{"formula": "intermetallic CoRu₃", "sg": "P6̄m2, #187", "case": "constrained to the CoCu₃ lattice", "xc": "GGA-PBE", "DOS within ~0.2 eV of E_F [states/eV per atom]": 1.101, "Fermi-surface average of v_F [10⁵ m/s]": 4.425, "spin polarization P close to the Fermi level [%]": -2.99}
{"formula": "intermetallic AuCdPb₈", "sg": "C222, #21", "xc": "r2SCAN+rVV10", "cell volume per atom [Å3/atom]": 29.1}
{"formula": "CsCl-type CsAu", "case": "at p = 2 GPa", "xc": "B3LYP", "calculated direct gap E_g,dir [eV]": 2.087}
{"formula": "cadmium zinc sulfide CdZnS₂", "sg": "P4̄m2, #115", "xc": "GGA-PBE", "cell volume per atom [Å3/atom]": 22.9}
{"formula": "lead titanium manganese oxide Pb₂TiMnO₆", "sg": "P4/mmm, #123", "case": "-1% (001) biaxial strain", "xc": "GGA-PBE", "strain component in the direction normal to (001) [%]": 0.876}
{"formula": "hafnium zirconium titanium selenide Hf₂ZrTiSe₈", "sg": "P3̄m1, #164", "case": "+2.4% (0001) biaxial strain", "xc": "r2SCAN+D3(BJ)", "strain component in the direction normal to (0001) [%]": -1.175}
{"formula": "intermetallic Ta₂GaAl", "sg": "Pmmm, #47", "case": "-2.25% biaxial (001) strain at constant perpendicular cell length", "xc": "SevenNet-0 (machine-learned potential)", "remark": "doubtful: it relaxed to a cell whose proportions differ from the given one's by over 8%", "energy relative to the unstrained structure [meV/atom]": 18.78, "average of the two in-plane principal stresses (tension taken as positive) [GPa]": -8.470}
{"formula": "Na2Bi2S3Te", "sg": "Cm", "xc": "PET-OMat-S (machine-learned potential)", "cell volume per atom [Å3/atom]": 26.8}